With r2SCAN, we obtain for orthorhombic BaLaGa4 (Immm) a bare plasma frequency ω_pl of 2.48 eV, an rms electron group velocity at E_F of 3.55 ×10⁵ m/s, an electrical resistivity times electron MFP of 31.1 ×10⁻¹⁶ Ω m², a minimum plasma energy ħω_p of 1.66 eV, a Drude plasma energy (maximum over directions) of 2.92 eV and a figure of merit ρλ along the optimal transport axis of 24.5 ×10⁻¹⁶ Ω m².

With r2SCAN, we obtain for tetragonal CrMnCuAu (I-4m2) a bare plasma frequency ω_pl of 5.23 eV, an rms electron group velocity at E_F of 6.01 ×10⁵ m/s, an electrical resistivity times electron MFP of 11.5 ×10⁻¹⁶ Ω m², a minimum plasma energy ħω_p of 4.87 eV, a Drude plasma energy (maximum over directions) of 5.88 eV and a figure of merit ρλ along the optimal transport axis of 8.93 ×10⁻¹⁶ Ω m².